Simulation summary

At the r2SCAN level, a neutral F interstitial (F_i) in ordered Ge0.5Si0.5O2 [C2] (36-atom cell, chemical potentials of the pure elements) shows an E_f of 0.1 eV. According to PBE, a neutral Ca-on-Mg antisite (Ca_Mg) in CaMgH4 [P2_1/m] (24-atom cell, chemical potentials of the pure elements) has an E_f of -0.9 eV.